DFT results

Q: What does r2SCAN+rVV10 give for the reaction Ru(C6H6)(chd) → Ru(chd)* + C6H6* (Ru(C6H6)(chd) = (benzene)(1,3-cyclohexadiene)ruthenium) at a full inhibitor layer of bis(dimethylamino)dimethylsilane (bound by SiMe2(NMe2)2 → SiC4H12N* + C2H6N*; 1.1 per nm²) on bare TiN(100) (1.78 nm² cell) (remark: an unconfirmed saddle)?
A: The Bader atomic charge of the Ti atom taking part in the reaction, at the transition state is 1.81 e, the Bader atomic charge of the N atom taking part in the reaction, at the transition state is -1.79 e and the Bader atomic charge of the Ru atom taking part in the reaction, at the transition state is 0.41 e.